{"compound": "barium calcium copper germanide (BaCaCuGe)", "space_group": "#160", "method": "DFT (PBEsol)", "calculated bandgap [eV]": 0.00}
{"compound": "tantalum molybdenum nitride (Ta₂MoN₃)", "space_group": "#155", "system": "[0001] axis strained uniaxially by -1%", "method": "HSE06 hybrid DFT", "calculated bandgap [eV]": 0.00}
{"compound": "AgY2", "space_group": "P4/mmm", "system": "on the lattice of MgY2", "method": "HSE06 hybrid DFT", "calculated bandgap [eV]": 0.00}
{"compound": "CSi₁₁", "space_group": "#156", "method": "HSE06 hybrid DFT", "calculated bandgap [eV]": 0.00}